{"compound": "Cu2O", "space_group": "Pn-3m", "system": "Na on Cu's site next to Zn on Cu's site, charge +1, atom: Na with 2 O at 2.11 to 2.12 Å, part of the defect", "method": "r2SCAN meta-GGA", "Bader charge of Na (ground state) [e]": 0.84}
{"compound": "freestanding hexagonal BN monolayer with one B atom replaced by Si and one H atom adsorbed next to it", "method": "dielectric-dependent range-separated hybrid r²SCAN", "remark": "a charge is only barely stable", "most stable charge with Fermi level in mid gap [e]": 0.00, "highest stable charge [e]": 1, "lowest stable charge [e]": 0.00}